Computed values

r2SCAN run on (101) marcasite-type OsP2 surface (#58) finished: E_surf = 1.78 J/m²
PBE run on (0001) YHf2W6 surface (#164) finished: E_surf = 2.16 J/m²
r²SCAN+rVV10 run on (0001) Cd2I3 surface (#164) finished: E_surf = 0.10 J/m²
r2SCAN run on (10-14) Nd4HfTi3O14 surface (#166) finished: E_surf = 1.24 J/m²
r2SCAN run on Mo3P7 (Im-3m), (211) surface finished: E_surf = 1.07 J/m²
r²SCAN+rVV10 run on CaHgO2 (R-3m), (01-12) surface finished: E_surf = 0.61 J/m²
r²SCAN+rVV10 run on (110) Pd3ThTe4 surface (#223) finished: E_surf = 0.63 J/m²
r²SCAN+rVV10 run on (001) AlZrTe surface (#139) finished: E_surf = 0.60 J/m²
PBE run on (112) Ir2Be surface (#140) finished: E_surf = 2.17 J/m²
PBE run on (103) Zr2PdH2 surface (#139) finished: E_surf = 1.43 J/m²
r²SCAN+rVV10 run on (101) Zr12P13Se11 surface (#25) finished: E_surf = 1.06 J/m²
r2SCAN run on (001) Pt5AgP surface (#123), another termination finished: E_surf = 1.50 J/m²
PBE run on (110) CsCl-type MgRh surface finished: E_surf = 1.53 J/m²
PBE run on (331) CaF2-type PtIn2 surface finished: E_surf = 0.79 J/m²
r²SCAN+rVV10 run on (112) D022 TaAl3 surface (#139) finished: E_surf = 1.99 J/m²
r2SCAN run on (11-23) TbNi12B6 surface (#166), spin-restricted finished: E_surf = 2.33 J/m²
r2SCAN run on (110) Th2Rh surface (#140) finished: E_surf = 1.30 J/m²
r2SCAN run on (0001) YCu2HgP2 surface (#164) finished: E_surf = 0.16 J/m²
r²SCAN+rVV10 run on (100) Y4CuSe3 surface (#139) finished: E_surf = 0.83 J/m²
PBE run on (001) ordered Ba0.5Sr0.5Ge surface (#59) finished: E_surf = 0.23 J/m²
r²SCAN+rVV10 run on (110) AgAlGeSe4 surface (#82) finished: E_surf = 0.58 J/m²
PBE run on (001) BaSc6Sb4 surface (#139) finished: E_surf = 0.76 J/m²
r²SCAN+rVV10 run on ScRu2Sb (Fm-3m), (331) surface finished: E_surf = 2.41 J/m²
PBE run on (101) BaGa4 surface (#139) finished: E_surf = 0.74 J/m²